First-principles data

We ran PBEsol on r2SCAN geometries on Rh on Al's site in Al (Fm-3m) (remark: not checked against measurements) and found that its Rh defect formation energy (reference: elemental bulk Rh) is -1.97 eV.
We ran LAK with a full core hole on r2SCAN geometries on an O atom (of a hydroxyl; neighbours Zn at 1.94 Å (which has 4 O), Zn at 1.99 Å (5 O), Zn at 2.07 Å (5 O); H at 0.991 Å; 0.99 Å from the defect) at interstitial H (charge +1; as a hydroxyl; nearest metals Zn at 2.3 Å, Zn at 2.4 Å, Zn at 2.5 Å, Ga at 2.8 Å and Zn at 2.8 Å) in a-In–Ga–Zn–O with cation ratio In:Ga:Zn = 1:3:6 (broadening width 1 eV, energies corrected to reproduce the experimental peak in ZnO) (remark: not checked against measurements; a learned potential made the glass) and found that its peak absorption cross section at the oxygen K edge (1st peak out of 3) is 1.37 Mb, its X-ray absorption cross-section σ at the 2nd of 3 O K-edge peaks is 1.18 Mb and its photoabsorption cross-section σ at the 3rd of 3 O K-edge peaks is 0.65 Mb.
When the elementary step SiH2Cl2* → SiHCl2* + H* on the Cl-precovered (6.3 per nm²) Si-terminated PtSi(011) surface, axes b < a < c (1.58 nm² surface supercell) is calculated with harmonic transition-state theory on RPBE//rev-vdW-DF2 (remark: the surface itself rearranges; the reactant is unbound in this method, so this means little), the 200 °C forward rate constant, log10(k/s⁻¹) is -7.3, the 300 °C forward rate constant, log10(k/s⁻¹) is -4.1 and the 400 °C forward rate constant, log10(k/s⁻¹) is -1.8.
We ran LAK on r2SCAN geometries on an In atom (bonded to 6 O at 2.15 to 2.36 Å) in a-In–Ga–Zn–O with cation ratio In:Ga:Zn = 3:2:1 (melt-quench model no. 8, without defects) (remark: such values missed their lab check, which had only other elements; a learned potential made the glass) and found that its C_Q(¹¹⁵In) is -239 MHz.